Simulation summary

| compound | case | functional | remark | shortest Ga-As bond distance [Å] | d_max(Ga–As) [Å] | gallium–fluorine bond distance to the adsorbate [Å] |
|---|---|---|---|---|---|---|
| clean GaAs(110) surface | surface Ga atom (bonded to 3 As, and to F of the adsorbate; 0.3 Å below the adsorbate-free surface's top heavy atom; one of 4 alike) beside reacted SF6 (split into F3S (with no bond to the surface) and 3 × F (on Ga)), coverage 0.74 per nm² | r²SCAN+rVV10 | other products may be lower | 2.41 | 2.54 | 1.89 |